Simulation summary

With r²SCAN with semicore states, we obtain for an O atom (bonded to 2 Ga and 1 Zn at 1.79 to 1.96 Å) in amorphous InGaZnO4 (a-InGaZnO4) (defect-free quenched configuration #1) (remark: such values missed their lab check; a learned potential made the glass) an electric quadrupole coupling constant C_Q of the O-17 nucleus of 4.94 MHz.